Computed values

Within r²SCAN, TaSiAs (#129) is found to have a theoretical density of 10.10 g/cm^3, an energy relative to the most stable decomposition products of 207 meV atom⁻¹, a cohesive energy of 5.50 eV atom⁻¹ and a DOS(E_F) of 0.36 per eV per atom.
Within r²SCAN, Mn4Ir5Pd3 (#99) is found to have a theoretical density of 14.56 g/cm^3, an energy relative to the most stable decomposition products of 53 meV atom⁻¹, a cohesive energy of 5.38 eV atom⁻¹ and a DOS(E_F) of 0.72 per eV per atom.